Computed values

1. AgBeAuSiTe4 [I-4], temperature: 300, mass of: Au, mass: 107.9: Boltzmann equation in r2SCAN, with Au's mass set to 107.9 mean lattice thermal conductivity at 300 K by the Boltzmann equation in r2SCAN, with one element's mass changed 0.66 W/(m K), lattice thermal conductivity in its best direction at 300 K by the Boltzmann equation in r2SCAN, with one element's mass changed 0.73 W/(m K), lattice thermal conductivity in its worst direction at 300 K by the Boltzmann equation in r2SCAN, with one element's mass changed 0.54 W/(m K), ratio of the best direction's lattice thermal conductivity to the worst's at 300 K by the Boltzmann equation in r2SCAN, with one element's mass changed 1.34, mean lattice thermal conductivity with one isotope of each element at 300 K by the Boltzmann equation in r2SCAN, with one element's mass changed 0.67 W/(m K), mean width of the phonons, as a share of their frequency, at 300 K by the Boltzmann equation in r2SCAN, with one element's mass changed 6.54 %